When the sodium bismuth hafnium oxide NaBiHf₂O₆ (C2/m) is calculated with mBJ, the me* is 2.44 mₑ.
When the Mo-Ag compound MoAg₄ (I4/mmm) is calculated with hybrid DFT (HSE06), the mean atomic volume is 16.8 Å3/atom.